r²SCAN run on Ge solute at the Σ9(114)[1-10] STGB in fcc Rh, most stable site, one solute atom per 1.23 nm² finished: distance between the germanium solute and its closest rhodium neighbor = 2.53 Å, QTAIM charge of the Ge solute = 0.49 e, Voronoi volume V_V of solute Ge = 13.8 Å³